First-principles data

## α-AlF3(01-12) with a single AlF3 ad-unit, reaction Al* + 3 F* + pyridine(g) → AlF3(py)(g) (py = pyridine) at the added Al atom (originally bonded to 5 F), A = 1.92 nm² per surface cell
ωB97M-V//r2SCAN+rVV10 results
remark: not checked against measurements
overall reaction energy per removed atom: 1.39 eV

## β-ZrF4 (100) facet, reaction Zr* + 4 F* + 2 HBr(g) → Zr vacancy + ZrF2Br2(g) + 2 HF(g) at a top Zr atom (originally bonded to 6 F), A = 1.54 nm² per surface cell
ωB97M-V//r2SCAN+rVV10 results
remark: r2SCAN+rVV10 missed its lab check on which materials etch
overall reaction energy per removed atom: 3.92 eV

## HfF4 (amorphous), reaction Hf* + 4 F* + 4 HBr(g) → Hf vacancy + HfBr4(g) + 4 HF(g) at a top Hf atom (originally bonded to 6 F), A = 1.39 nm² per surface cell
RPBE//r2SCAN+rVV10 results
remark: r2SCAN+rVV10 missed its lab check on which materials etch; one site of one small amorphous model
overall reaction energy per removed atom: 1.64 eV

## fluorinated α-Al2O3(0001), with 10.2 F per nm², reaction Al* + 3 F* + 3 HI(g) → Al vacancy + AlI3(g) + 3 HF(g) at a top Al atom (originally bonded to 3 F and 3 O), in a rebuilt form of the surface, 1.37 nm² cell
RPBE//r2SCAN+rVV10 results
remark: r2SCAN+rVV10 missed its lab check on which materials etch; the starting site has a lower form; the surface has many rebuilt forms, and lower ones may exist
overall reaction energy per removed atom: 3.67 eV

## β-ZrF4(-111), reaction Zr* + 4 F* + CH3OH(g) → Zr vacancy + ZrF3(OCH3)(g) + HF(g) at a top Zr atom (originally bonded to 6 F), 1.80 nm² cell
HSE06-D3(BJ)//r2SCAN+rVV10 results
remark: r2SCAN+rVV10 missed its lab check on which materials etch
overall reaction energy per removed atom: 2.74 eV

## non-crystalline HfO2 with 6.7 F atoms per square nanometre, reaction Hf* + 4 F* + 4 Si(CH3)3(OCH3)(g) → Hf vacancy + Hf(OCH3)4(g) + 4 SiF(CH3)3(g) at a top Hf atom (originally bonded to 5 F and 1 O), A = 1.19 nm² per surface cell
r2SCAN+rVV10 results
remark: this method missed its lab check on which materials etch; one patch of a glass that a learned potential made; the surface is metastable, as it has a lower form
overall reaction energy per removed atom: 4.01 eV